{"formula": "AgBSSe", "sg": "No. 9", "xc": "r2SCAN", "mean distance from S to its 2 nearest neighbours [Å]": 1.914, "mean distance from Se to its 2 nearest neighbours [Å]": 2.079}
{"formula": "B2MgS3Se", "sg": "No. 8", "xc": "r2SCAN", "mean distance from S to its 2 nearest neighbours [Å]": 1.929, "mean distance from Se to its 2 nearest neighbours [Å]": 2.079}